At the r²SCAN+rVV10 level, SiH3(NMe2) adsorbed on α-cristobalite SiO2(101) with 4.9 NH2 per nm² (coverage 0.61 per nm², intact) (remark: the surface is metastable, as it has a lower form) shows a shortest hydrogen bond donated by surface N-H groups, H···N distance of 2.12 Å and a largest adsorption-induced change in Si-N bond length of 0.022 Å.
At the r²SCAN+rVV10 level, pyridine adsorbed on GaN(10-10), with one NH2 on each top Ga and one H on each top N (coverage 1.01 per nm², intact) shows a shortest hydrogen bond donated by surface N-H groups, H···N distance of 2.22 Å.